LaPtGa3 [I4mm] by PET-OMat-S (machine-learned potential) => formation energy -0.83 eV per atom
Cu2Co2PtAl5 [C2/m] by PET-OMat-S (machine-learned potential) => formation energy -0.51 eV per atom
rubidium tungsten bromide Rb₂WBr₆ [No. 225] by DFT-r2SCAN => formation energy -1.31 eV per atom [lab value: formation enthalpy -1106 kJ/mol (single crystal, 298 K)]
zirconium tantalum iodide ZrTaI₆ [No. 162] by rev-vdW-DF2 (remark: doubtful: a missing or small moment may come from starting with too little spin, or none) => formation energy -0.96 eV per atom
Hg₄Cd₃Se₂Te₅ [No. 160] by DFT-HSE06 (remark: doubtful: it includes the strain energy of another functional's geometry) => formation energy -0.42 eV per atom
Ti2Pd3Au4 [C2/m] by DFT-r2SCAN => formation energy -0.48 eV per atom
InSeO₃F [No. 2] by DFT-r2SCAN => formation energy -1.60 eV per atom
SnPtNi₆ intermetallic [No. 123] by AM05 (remark: doubtful: it includes the strain energy of another functional's geometry) => formation energy -0.13 eV per atom
chromium silver sulfide CrAg₃S₄ [No. 215] by DFT-PBEsol => formation energy -0.19 eV per atom
In₅NP₂As₂ [No. 160] by DFT-r2SCAN => formation energy -0.19 eV per atom
Mn₂IrCo₂CuAl₂ [No. 42] by vdW-DF2 (remark: doubtful: it includes the strain energy of another functional's geometry) => formation energy -0.30 eV per atom
Hf4MoSi3 [I4/mcm] by DFT-PBEsol => formation energy -0.77 eV per atom
calcium hafnium titanium oxide Ca₂HfTiO₆ [No. 124] by MACE-MPA-0+D3(BJ) (machine-learned potential) => formation energy -3.46 eV per atom
C5H13Cl3N2Zn [P21] by DFT (LDA) (remark: doubtful: it includes the strain energy of another functional's geometry) => formation energy -0.51 eV per atom
lead tin selenide Pb₃SnSe₄ [No. 139] by DFT-PBEsol => formation energy -0.51 eV per atom
Sn7S2SeTe4 [R3m] by DFT-PBEsol => formation energy -0.35 eV per atom
Ge₂AlTaO₆ [No. 148], R-3 order with 100% unlike pairs by GAM (remark: doubtful: it includes the strain energy of another functional's geometry) => formation energy -1.84 eV per atom
BaCa6 [R-3] by DFT-HSE06 => formation energy 0.04 eV per atom
Pt₃Au₈ intermetallic [No. 12] by SevenNet-0 (machine-learned potential) => formation energy 0.03 eV per atom
CrRu₄ intermetallic [No. 87] by DFT-PBEsol => formation energy 0.12 eV per atom
Hf2FeIn [P4/mmm] by DFT-HSE06 => formation energy 0.04 eV per atom
TiRuP2O8 [Amm2] by DFT-HSE06 (remark: doubtful: it includes the strain energy of another functional's geometry) => formation energy -1.44 eV per atom
CaMgAg₄Si₂S₈ [No. 38] by DFT-PBEsol => formation energy -0.72 eV per atom
rock-salt ZrS [Fm-3m] by MS0 => formation energy -1.40 eV per atom
C₁₄H₂₀AuF₁₂N₂O₂ [No. 13] by BEEF-vdW (remark: doubtful: it includes the strain energy of another functional's geometry) => formation energy -0.64 eV per atom
Ge₂SeTe [No. 31] by r2SCAN+rVV10 => formation energy -0.10 eV per atom
C52H46S4 [P-1] by rVV10 => formation energy -0.05 eV per atom
Tl₂Ga₂S₃Te [No. 6] by PET-OMat-S (machine-learned potential) (remark: doubtful: it relaxed to a cell whose proportions differ from the given one's by over 8%) => formation energy -0.27 eV per atom
LaTeO [No. 64] by DFT-r2SCAN => formation energy -2.64 eV per atom
Ge₃Cl₄Br₂ [No. 164] by DFT (LDA) (remark: doubtful: it includes the strain energy of another functional's geometry) => formation energy -0.91 eV per atom
scandium nickel aluminum oxide Sc₂NiAlO₆ [No. 146] by mBEEF (remark: doubtful: it includes the strain energy of another functional's geometry) => formation energy -2.92 eV per atom
Ba₄Zn₆TlInSn₈ [No. 121] by DFT-r2SCAN => formation energy -0.44 eV per atom